Calculated properties

Formula; Space group; System; Method; Result
gold gallium telluride AuGaTe3; P-1, No. 2; -; PBEsol; "lattice constant a 6.623 Å; lattice constant b 6.968 Å; lattice constant c 7.080 Å; density 7.478 g/cm³; mean distance to the nearest neighbour 2.641 Å; shortest distance between two atoms 2.614 Å"
LaAuAgGe2; I-4m2; (100) surface, 8.7 Å film; PBEsol; density of states within about 0.2 eV of the Fermi level 0.511 states/eV per atom